Computed values

| Compound | Symmetry | Functional | Result |
|---|---|---|---|
| La2YMg | P4mm | r2SCAN meta-GGA | N_5d(EF) of La in states/(eV·La atom) 0.91; N_4f(EF) of La in states/(eV·La atom) 0.098; N_4d(EF) of Y in states/(eV·Y atom) 0.88 |
| CaLa2Mg9 | R-3m | r2SCAN meta-GGA | N_3d(EF) of Ca in states/(eV·Ca atom) 0.83; N_5d(EF) of La in states/(eV·La atom) 1.82; N_4f(EF) of La in states/(eV·La atom) 0.14 |
| Ag1 La1 Y1 Zn1 | P4mm, no. 99 | r2SCAN meta-GGA | N_5d(EF) of La in states/(eV·La atom) 1.05; N_4f(EF) of La in states/(eV·La atom) 0.11; N_4d(EF) of Y in states/(eV·Y atom) 0.89; N_4d(EF) of Ag in states/(eV·Ag atom) 0.057; N_3d(EF) of Zn in states/(eV·Zn atom) 0.014 |
| Ca2SbSe | C2/m | r2SCAN+rVV10 | N_3d(EF) of Ca in states/(eV·Ca atom) 0.12; N_5s(EF) of Sb in states/(eV·Sb atom) 0.006; N_5p(EF) of Sb in states/(eV·Sb atom) 0.87; N_4p(EF) of Se in states/(eV·Se atom) 0.009 |
| Li2AgBi | F-43m | r2SCAN meta-GGA | N_4d(EF) of Ag in states/(eV·Ag atom) 0.003; N_6s(EF) of Bi in states/(eV·Bi atom) 0.00; N_6p(EF) of Bi in states/(eV·Bi atom) 0.027 |
| As2 S1 Se1 Zr2 | Imm2, no. 44 | r2SCAN meta-GGA | N_4d(EF) of Zr in states/(eV·Zr atom) 0.26; N_4s(EF) of As in states/(eV·As atom) 0.004; N_4p(EF) of As in states/(eV·As atom) 0.14; N_4p(EF) of Se in states/(eV·Se atom) 0.062; N_3p(EF) of S in states/(eV·S atom) 0.056 |
| Al1 Ir2 La2 | Immm, no. 71 | r2SCAN meta-GGA | N_5d(EF) of La in states/(eV·La atom) 0.60; N_4f(EF) of La in states/(eV·La atom) 0.081; N_5d(EF) of Ir in states/(eV·Ir atom) 0.36; N_3p(EF) of Al in states/(eV·Al atom) 0.57 |
| Br9 Cs3 Cu2 Sn1 | P-3m1, no. 164 | r2SCAN+rVV10 | N_3d(EF) of Cu in states/(eV·Cu atom) 0.89; N_5s(EF) of Sn in states/(eV·Sn atom) 0.22; N_5p(EF) of Sn in states/(eV·Sn atom) 0.072; N_4p(EF) of Br in states/(eV·Br atom) 0.19 |
| Ti2CoAs | P21/m | r2SCAN meta-GGA | N_3d(EF) of Ti in states/(eV·Ti atom) 0.81; N_3d(EF) of Co in states/(eV·Co atom) 0.59; N_4s(EF) of As in states/(eV·As atom) 0.008; N_4p(EF) of As in states/(eV·As atom) 0.12 |
| ScMg2 | P6/mmm | r2SCAN meta-GGA | N_3d(EF) of Sc in states/(eV·Sc atom) 1.54 |
| Co1 Si1 Ti1 | P-62m, no. 189 | r2SCAN meta-GGA | N_3d(EF) of Ti in states/(eV·Ti atom) 0.46; N_3d(EF) of Co in states/(eV·Co atom) 0.21; N_3p(EF) of Si in states/(eV·Si atom) 0.11 |
| Ge1 La1 N1 Rh1 | P4/nmm, no. 129 | r2SCAN meta-GGA | N_5d(EF) of La in states/(eV·La atom) 0.35; N_4f(EF) of La in states/(eV·La atom) 0.077; N_4d(EF) of Rh in states/(eV·Rh atom) 0.39; N_4s(EF) of Ge in states/(eV·Ge atom) 0.059; N_4p(EF) of Ge in states/(eV·Ge atom) 0.23; N_2p(EF) of N in states/(eV·N atom) 0.15 |
| Ba3 C3 N3 Ni1 | P6₃/m, no. 176 | r2SCAN meta-GGA | N_5d(EF) of Ba in states/(eV·Ba atom) 0.40; N_3d(EF) of Ni in states/(eV·Ni atom) 0.20; N_2p(EF) of C in states/(eV·C atom) 0.096; N_2p(EF) of N in states/(eV·N atom) 0.035 |
| Ag2 Br4 Na1 | Imma, no. 74 | r2SCAN+rVV10 | N_4d(EF) of Ag in states/(eV·Ag atom) 0.65; N_4p(EF) of Br in states/(eV·Br atom) 0.68 |
| Al1 Hf1 V1 | Imma, no. 74 | r2SCAN meta-GGA | N_5d(EF) of Hf in states/(eV·Hf atom) 1.20; N_3d(EF) of V in states/(eV·V atom) 0.63; N_3p(EF) of Al in states/(eV·Al atom) 0.17 |
| Ag1 Au6 Sb1 | Fmmm, no. 69 | r2SCAN meta-GGA | N_4d(EF) of Ag in states/(eV·Ag atom) 0.050; N_5d(EF) of Au in states/(eV·Au atom) 0.078; N_5s(EF) of Sb in states/(eV·Sb atom) 0.046; N_5p(EF) of Sb in states/(eV·Sb atom) 0.42 |